DFT results

With PBEsol, we obtain for the Σ59 (553)[1-10] symmetric tilt grain boundary in rock-salt TiN (remark: not checked against measurements) a work of separation into two free surfaces of 3.72 J m⁻².